First-principles data

[ωB97M-V//ωB97X-D3(BJ)] gas-phase dissociation LaH(tBu)2⁻ (rearranged) → LaH(tBu) + tBu⁻ (remark: not checked against measurements): dissociation energy D_0 = 3.08 eV